compound & method & remark & result \\
\hline
rhombohedral Bi(01$\bar{1}$2) grown on tetragonal Zr$_3$GeO$_8$(103) & r2SCAN+rVV10 & - & minimum distance across the interface d$_{min}$ 2.60 Å; interfacial dipole energy -1.22 eV \\
crystalline NiPt–a-HfO$_2$ interface, with 4.5 O/nm² at the interface & r2SCAN & a learned potential made the glass; this method failed its lab check & effective gate work function φ$_m$,eff 5.685 eV \\